baddeleyite-type HfO2, complex formed by an interstitial nitrogen atom and niobium on the hafnium site, charge 0, on the O site with 3 Hf at 2.04 to 2.14 Å, atom: Nb with 7 O at 1.98 to 2.31 Å and 1 N at 2.02 Å, part of the defect | r²SCAN ΔSCF (remark: such values missed their lab check, which had only other elements) | core-level Nb 3d binding-energy shift (relative to Nb on Hf's site at charge +1): -0.86 eV | initial-state part of the Nb 3d shift (relative to Nb on Hf's site at charge +1): -0.72 eV | final-state (screening) part of the Nb 3d shift (relative to Nb on Hf's site at charge +1): -0.14 eV